Calculated properties

H_i point defect near the interface of a-HfO2 on a-In3GaZn2O8, 7.0 Å deep in the amorphous In3GaZn2O8 measured from interface #2, number of bonds: 1 to O for charge +1 e, 2 to In for charge -1 e | HISS (remark: one site in one model; shallow levels aren't counted) | lowest-formation-energy charge state across the whole amorphous In3GaZn2O8 band gap: 1 e